asymmetric 52.2° grain boundary (5 -11 3)/(-5 -9 7) (Σ31) in fcc Rh | r²SCAN (remark: not checked against measurements) | γGB: 1.34 J/m2